Calculated properties

| Formula | Case | Functional | Remark | Result |
|---|---|---|---|---|
| a-HfO2 (6.7 OH/nm²) | reaction O-H* + MoCl5 → O-MoCl4* + HCl at a full inhibitor layer of butanethiol (bound by BuSH + OH* → C4H9S* + H2O; 3.3 per nm²), supercell area of 1.19 nm² | HSE06-D3(BJ)//r2SCAN+rVV10 | not checked against measurements; one patch of a glass that a learned potential made | reaction energy from the separated reactants to the separated products -0.05 eV |
| reaction Ti(CH3CH(CH2)CH3)F3* → Ti(CH3C(CH2)CH3)F3* + H* on Al-terminated γ-TiAl(110) | - | optB88-vdW//rev-vdW-DF2 | this method puts whole depositions too far uphill | ΔE_rxn (species adsorbed separately) 0.18 eV |
| the reaction POF3* → PF3* + O* on Mo(110) | - | RPBE//rev-vdW-DF2 | not checked against measurements | ΔE_rxn (species adsorbed separately) -1.40 eV |
| methylated amorphous SiO2 with 2.8 Si-CH3/nm² and 1.4 OH/nm² (model of SiOCH) | reaction O-[C4H12NSi]* + Ru(EtCp)2 → O-Ru(EtCp)* + [C4H12NSi]EtCp (Ru(EtCp)2 = bis(ethylcyclopentadienyl)ruthenium) at a full inhibitor layer of bis(dimethylamino)dimethylsilane (bound by SiMe2(NMe2)2 + H* → SiC4H12N* + C2H7N; 0.7 per nm²), supercell area of 1.45 nm² | ωB97M-V//r2SCAN+rVV10 | not checked against measurements; one patch of a glass that a learned potential made; the slab may have a lower form | energy of the adsorbed products relative to the separated reactants 3.29 eV; reaction energy from the separated reactants to the separated products 3.76 eV |
| the reaction cyclo[CCCH2CHCHCHCH2CH]* + O* → cyclo[CCCH2CHCHCCH2CH]* + OH* on Rh(211) | - | rev-vdW-DF2 | not checked against measurements | ΔE_rxn (species adsorbed separately) 0.25 eV |
| Ru(0001): SiH2OC(CH3)(CHC(CH3)(O))* -> SiHOC(CH3)(CHC(CH3)(O))* + H* | - | optB88-vdW//rev-vdW-DF2 | not checked against measurements | ΔE_rxn (species adsorbed separately) -0.08 eV |
| dissociation of adsorbed AlH(N(CH3)2) into adsorbed AlH and adsorbed N(CH3)2 on Al-terminated RuAl(100) | - | RPBE//rev-vdW-DF2 | this method puts whole depositions too far uphill | ΔE_rxn (species adsorbed separately) 0.56 eV |
| a-MoO3 with 4.1 OH/nm² (Mo native oxide model) | reaction O-H* + MoCl5 → O-MoCl4* + HCl at a full inhibitor layer of 3-hexyne (bound by hexyne + H* → C6H11*; 2.7 per nm²), less one molecule per cell,, supercell area of 1.46 nm² | r2SCAN+rVV10 | not checked against measurements; one patch of a glass that a learned potential made | reaction energy from the separated reactants to the separated products -0.12 eV |
| OSG (SiCOH) with one methyl group per Si atom (modeled as Si22C22O33H66) | reaction Si-O + H2 → Si-H + H-O of one molecule with one Si-O bond, one site selected for low final-state energy, d(Si–O) = 1.63 Å, ∠Si–O–Si = 135°, attacked Si with 3 O and 1 C neighbors, leaving O with 2 Si | rev-vdW-DF2 on r2SCAN+rVV10 geometries | the same calculation in r2SCAN+rVV10 missed its lab check on reaction energies; the glass is a bond-switching model | overall reaction energy from the free gas molecule and guest-free glass to the product (negative if downhill) 0.71 eV |
| surface decomposition of CH3NH* to CH3N* + H* on the Si termination of tetragonal-phase MoSi2(112) | - | optB88-vdW//rev-vdW-DF2 | not checked against measurements | ΔE_rxn (species adsorbed separately) -0.20 eV |
| the reaction Mo((CH3)3CNH)((CH3)3CN)(NH3)* → Mo((CH3)3CNH2)((CH3)3CN)(NH2)* on Mo/N-terminated β-Mo2N(001) | - | optB88-vdW//rev-vdW-DF2 | this method puts whole depositions too far uphill; the program warned about an electronic state | ΔE_rxn (species adsorbed separately) 0.04 eV |
| the reaction iPr-amd* → CH3CH(CH3)NC(CH2)NCH(CH3)CH3* + H* on Si-terminated NiSi2(111) | iPr-amd: N,N'-diisopropylacetamidinate | rev-vdW-DF2 | not checked against measurements | ΔE_rxn (species adsorbed separately) 0.04 eV |
| AlN with an amorphous structure | reaction Al-N + HF → Al-F + H-N of one molecule with one Al-N bond, at one 1.86 Å bond picked for a low product, with the attacked Al bonded to 4 N, and the leaving N to 4 Al at angles of 94°, 101° and 139° to the bond | PBE0-D3(BJ) on r2SCAN+rVV10 geometries | the same calculation in r2SCAN+rVV10 missed its lab check on reaction energies; a learned potential made the glass; other bonds change too; the search is unsure in glasses with a metal; the molecule falls apart with no barrier; the attacked bond doesn't fully break | overall reaction energy from the free gas molecule and guest-free glass to the product (negative if downhill) -2.69 eV |
| bare amorphous Al2O3 | reaction MoF6 → MoF5* + F*, 1.11 nm² cell | rev-vdW-DF2//r2SCAN+rVV10 | not checked against measurements; one patch of a glass that a learned potential made | energy of the adsorbed products relative to the separated reactants -2.23 eV |
| reaction Ni(CH3NC(CH3)NCH2)* → Ni* + CH3NC(CH3)NCH2* on Ni/Si-terminated NiSi(111) | - | RPBE//rev-vdW-DF2 | this method puts whole depositions too far uphill | ΔE_rxn (species adsorbed separately) 0.39 eV |
| Si(100)-2×1:H, with a single H on every dimer atom | reaction Si-H* + PH3 → Si-PH2* + H2, supercell area of 1.18 nm² | optB88-vdW//r2SCAN+rVV10 | not checked against measurements | energy of the adsorbed products relative to the separated reactants -0.39 eV; reaction energy from the separated reactants to the separated products -0.33 eV; reaction energy for desorption of the gaseous product 0.05 eV |